Simulation summary

MS-PBEl gives Sc6IrCo5 in Cmmm a magnetic moment of 0.14 μB per atom. r2SCAN predicts that IrNiAg3Ru2 in No. 8 has a magnetic moment of 0.50 μB per atom. AM05+U predicts that AmOCl in No. 129 (uniaxial strain ∥ [110]: +2.25%) has a magnetic moment of 2.00 μB per atom. HSE06 gives Pb2FeNbO6 in No. 225 (uniaxial strain ∥ [110]: +2.4%) (remark: not the ground state) a magnetic moment of 0.50 μB per atom. r2SCAN0 predicts that TiNiPb in F-43m (on the lattice of TiPtPb) has a magnetic moment of 0.00 μB per atom. MN15-L predicts that Co6PtNi2 in No. 164 has a magnetic moment of 1.46 μB per atom. PBEsol predicts that Mn3Co2PtIr2 in No. 42 (cell parameters taken from Mn3Co2PtNi2) has a magnetic moment of 0.00 μB per atom. r2SCAN predicts that MnPtCu2 in No. 123 (external pressure of 7.5 GPa) has a magnetic moment of 1.16 μB per atom. PBEsol+SOC gives gamma′-AlCo3 (+3% (001) biaxial strain, out-of-plane dimension fixed) a magnetic moment of 0.97 μB per atom. HSE06 gives Fe4Pt3Mn in No. 47 (remark: doubtful: the cell isn't fully relaxed) a magnetic moment of 2.30 μB per atom. HSE06 predicts that PtCo4Ni3 in No. 25 (+2% (010) biaxial strain, out-of-plane dimension fixed) (remark: doubtful: the cells may be in different spin or electronic states, so their differences needn't come from the stated change) has a magnetic moment of 1.33 μB per atom. r2SCAN predicts that double perovskite Sr2FeMoO6 in No. 87 has a magnetic moment of 0.40 μB per atom. In experiments on Sr2FeMoO6 (I4/m), the saturation moment per atom is 0.36 μB (double perovskite). HSE06 predicts that pyrochlore Y2Mo2O7 (+2% (001) biaxial strain, out-of-plane dimension fixed) has a magnetic moment of 0.36 μB per atom. r2SCANh predicts that CaCoS2O8 in No. 12 (uniaxial strain ∥ [100]: +1%) has a magnetic moment of 0.25 μB per atom. r2SCAN gives Y2MnCu4As3 in No. 115 a magnetic moment of 0.42 μB per atom. optPBE-vdW predicts that Pd3Co2AgIn2 in No. 160 has a magnetic moment of 0.42 μB per atom.